Calculated properties

DFT-HSE06 predicts that Ca₂SrBaSb₂O (I4mm) (biaxial ε_∥ = -1.2%, (001) plane) has a strain along the (001) plane normal of 0.921 %.
DFT-r2SCAN predicts that dihafnium silicide (Hf₂Si) (I4/mcm) (biaxial ε_∥ = -1.2%, (001) plane) has a strain along the (001) plane normal of 0.645 %.
DFT-r2SCAN gives GaIn₂P₃ (I-4m2) (biaxial ε_∥ = -0.75%, (001) plane) a strain along the (001) plane normal of 0.743 %.
DFT-r2SCAN gives Zn₂TiSi (P4/mmm) (biaxial ε_∥ = -1%, (001) plane) a strain along the (001) plane normal of 0.590 %.
r2SCAN+D3(BJ) predicts that Ta₃ZrSi₄Te₄ (I4mm) (biaxial ε_∥ = +1.2%, (001) plane) has a strain along the (001) plane normal of -0.946 %.
DFT-r2SCAN gives NbZrAs (I4/mmm) (biaxial ε_∥ = -0.8%, (001) plane) a strain along the (001) plane normal of 0.523 %.
DFT-r2SCAN predicts that AlZnBO₄ (I-4) (biaxial ε_∥ = +1.6%, (001) plane) has a strain along the (001) plane normal of -2.070 %.
DFT-r2SCAN gives Ni₄Mo (I4/m) (biaxial ε_∥ = +1.5%, (001) plane) a strain along the (001) plane normal of -1.916 %.
DFT-r2SCAN predicts that tetragonal lanthanum niobate (biaxial ε_∥ = +0.8%, (001) plane) has a strain along the (001) plane normal of -0.693 %.
DFT-r2SCAN gives Al2TeSe4 (I4/m) (+2% biaxial strain in the (001) plane) a strain along the (001) plane normal of -0.567 %.
DFT-r2SCAN predicts that SrSeO4 (I41/a) (-1.5% biaxial strain in the (001) plane) has a strain along the (001) plane normal of 1.395 %.
HSE06+D3 predicts that SiSSe (C2/m) (-4.5% biaxial strain in the (001) plane) has a strain along the (001) plane normal of 0.993 %.